Calculated properties

Within r2SCAN with spin–orbit coupling, BaAcTcN4 (P21/m) is found to have an energy separation of the spin-split valence bands of 0.00 meV, an α (VB spin splitting) of 0.00 eV Å, a spin splitting ΔCB of 0.00 meV and a linear spin-splitting coefficient of the conduction band of 0.00 eV Å.